Calculated properties

Compound; Symmetry; System; Theory; Remark; Result
cubic YGe64; P-43m; oxygen interstitial; r2SCAN; with the framework broken; O binding energy (one added atom) 2.54 eV
rhombohedral BaSrO2; R-3m; oxygen self-interstitial; r2SCAN; -; "O binding energy (one added atom) -0.01 eV; change in cell volume induced by one extra oxygen atom 11.6 Å^3; change in total magnetic moment of the cell on adding one O atom 0.00 μB"
tetragonal Y4HfN5; I4/m; oxygen interstitial; r2SCAN; -; "O binding energy (one added atom) 2.13 eV; change in cell volume induced by one extra oxygen atom 17.3 Å^3; change in total magnetic moment of the cell on adding one O atom 0.00 μB"
Ti7SiN8; Fm-3m; interstitial O; PBEsol; -; "O binding energy (one added atom) -0.07 eV; change in cell volume induced by one extra oxygen atom 12.9 Å^3; change in total magnetic moment of the cell on adding one O atom 0.00 μB"